EAM (force field) run on Heusler TaNi2Al, +1% (001) biaxial strain (remark: without LO-TO splitting) finished: highest phonon wavenumber at q = 0 (without LO–TO splitting) = 279 cm-1
LC-ωPBE+SOC run on Li2CaPbBr6 (R3) finished: calculated band gap = 8.70 eV
PBEsol run on Rb2KTlCl4 (P2/m) finished: conduction-band effective mass = 0.62 m_0
r2SCAN+SOC run on InGa3BAs5 (R3m) finished: density of states within about 0.2 eV of the Fermi energy = 0.019 states/eV per atom
vdW-DF-cx run on CS14 (R-3m) (remark: without LO-TO splitting) finished: highest phonon wavenumber at q = 0 (without LO–TO splitting) = 1509 cm-1
PET-MAD-S 1.6 (machine-learned potential) run on TaNb2VN4 (P3m1) (remark: without LO-TO splitting) finished: highest phonon wavenumber at q = 0 (without LO–TO splitting) = 715 cm-1
HSE06 run on SrCa3Cd2O6 (C2) finished: density ρ = 5.215 g/cc, average distance from each atom to its closest neighbor = 2.348 Å, lattice parameter a = 5.865 Å, unit-cell parameter b = 10.29 Å, cell parameter along the c axis = 5.895 Å, β angle of the conventional unit cell = 108.8 degrees
r2SCAN run on Ca4O3S (I-42m), at a pressure of 12 GPa finished: calculated band gap = 4.13 eV
optB86b-vdW run on ZrSn2S6 (C2/m) finished: conduction-band effective mass = 0.66 m_0
PBEsol run on Fe2InB2 (Cmmm) (remark: not the ground state) finished: v_L (polycrystal) = 5.860 km/s, polycrystalline transverse sound velocity = 2.882 km/s, θ_D from the mean sound velocity = 445.5 K
r2SCAN+SOC run on Zr2BTe (P6_3/mmc) finished: E_f = -0.95 eV atom⁻¹
r2SCAN run on V3AuCu (I4mm) finished: density ρ = 10.05 g/cc, average distance from each atom to its closest neighbor = 2.582 Å, lattice parameter a = 3.069 Å, cell parameter along the c axis = 14.50 Å, average distance from the Au site to its 14 nearest neighbors = 2.830 Å
r2SCAN run on TaPd5 (C2/m) finished: density ρ = 13.05 g/cc, average distance from each atom to its closest neighbor = 2.726 Å, lattice parameter a = 8.883 Å, unit-cell parameter b = 3.845 Å, cell parameter along the c axis = 5.605 Å, β angle of the conventional unit cell = 108.6 degrees
HSE12 run on TiPtS2Se2 (P-3m1), with the lattice vectors of HfPtS2Se2 finished: calculated E_g^dir = 0.802 eV
rVV10 run on Sb4Si3GeS4 (I-42m) finished: E_f = 0.17 eV atom⁻¹
MACE-MPA-0 (machine-learned potential) run on ZnZrO3 (zinc zirconate) (R3c) finished: elastic modulus C44 = 56.58 GPa, ν_VRH = 0.316, v_L (polycrystal) = 6.424 km/s, polycrystalline transverse sound velocity = 3.333 km/s, θ_D from the mean sound velocity = 482.3 K